At the r2SCAN-D4//ωB97X-D3(BJ) level, the gas-phase dissociation ZnEt(SH) → Zn(SH) + C2H5 (remark: not checked against measurements) shows a ΔE_diss(0 K) of 2.65 eV. According to optB88-vdW//rev-vdW-DF2, the reaction CH3N* → CH3* + N* on Si-terminated TiSi(210) (axes b < c < a) (remark: not checked against measurements) has a reaction energy at infinite separation of the adsorbed species of 0.17 eV. According to DFT-r2SCAN, the asymmetric 46.4° grain boundary (12 -11 5)/(16 -3 -5) (Σ29) in CsCl-type NiAl has a V_xs/A of 0.26 angstrom, a nearest-neighbor Al-Al distance (shortest) of 2.55 angstrom, a minimum Al-Ni internuclear distance of 2.26 angstrom and a nearest-neighbor Ni-Ni distance (shortest) of 2.39 angstrom. According to r2SCAN+rVV10, coherently strained Rh on Os(0001) (remark: this method missed its lab check on wetting) has a differential formation energy per atom of monolayer 1, unstrained bulk metal reference (wetting if negative) of -0.40 eV, a layer-resolved formation energy per atom, ML 2, relative to unstrained bulk metal of 0.04 eV, a layer-resolved formation energy per atom, ML 3, relative to unstrained bulk metal of 0.06 eV, a γ(1 ML/substrate) − γ(bare substrate), with μ_metal = E_bulk of -1.00 J/m^2, an energy released per atom on forming the first monolayer from free gas-phase atoms (positive if exothermic) of 6.19 eV and an E_buried − E_overlayer per film atom, for the first monolayer under the top substrate layer of 0.63 eV. According to DFT-r2SCAN, wurtzite AlN doped with 8.33% B on the cation sites, with the dopants aligned in continuous columns along the c axis (homogeneous ferroelectric switching via the layered hexagonal (h-BN-like) state, Al44B4N48 supercell, zero external stress) has a P_s along c (ΔP/2) of 138.2 μC cm⁻². At the DD-r2SCAN level, vanadium at an interstitial site in zinc blende SiGe (atomically ordered alloy, net magnetization 3 μB/cell (q = +2), 4 μB/cell (q = +1)) (remark: such values missed their lab check) shows a vertical luminescence energy for conduction-band electron capture, initial defect charge +2 of 0.68 eV, a Franck-Condon photoionization energy for electron release from charge +1 of 0.70 eV, a vertical emission energy for radiative capture of a hole by the defect in charge state +1 of 0.39 eV and a vertical hole photoionization energy of the defect in charge state +2 of 0.42 eV. According to PBE0-D3(BJ) on r2SCAN+rVV10 geometries, the reaction Si-Si + H2O → Si-OH + H-Si of one molecule with one Si-Si bond in hydrogenated amorphous silicon (a-Si:H) containing 10% hydrogen (H12Si108 supercell) (cleaving one typical 2.35 Å bond, attacked Si 4-fold and leaving Si 4-fold coordinated by Si, angles to the bond at the leaving atom 98°, 100° and 102°) (remark: barely checked against measurements; a learned potential made the glass; other bonds change too; probably about 0.2 eV too low, to judge by coupled cluster on molecules; the highest of 3 saddles) has a barrier to reaction from the molecule's energetically most favourable state beside the bond of 1.07 eV. According to DFT-PBEsol, polar orthorhombic (Pca21) ZrO2 with Ce on 6.25% of the cation sites ((111) film at +1% biaxial strain, one quasi-random Zr30Ce2O64 cell) (remark: not checked against measurements) has an average clamped static dielectric constant of 29.0, a low-frequency dielectric constant along the growth direction at constant strain of 28.4, a mean optical dielectric constant of 5.67, a static relative permittivity ε_r along the long axis a at constant strain of 24.3, a b-axis static k value at fixed strain of 31.6 and a static dielectric tensor component ε_33 at fixed strain, with 3 along the polar axis c of 31.2.